Simulation summary

| Crystal | System | Method | Remark | Segregation energy ΔE_seg from a bulk Ir substitutional site (negative if bound) [eV] |
|---|---|---|---|---|
| Th at the Σ5 (001) twist grain boundary in fcc Ir | substituting for Ir 1.2 Å from the boundary plane, one solute atom per 0.74 nm² | r²SCAN | this method missed its lab check | -1.58 |